{"formula": "PbZrBa2O6", "sg": "P4/mmm", "case": "+3% [001] uniaxial strain", "xc": "PBE0@PBE", "calculated band gap [eV]": 2.19}
{"formula": "TaTiN2", "sg": "P3m1", "xc": "PET-MAD-S 1.6 (machine-learned potential)", "volume [Å³/atom]": 12.4}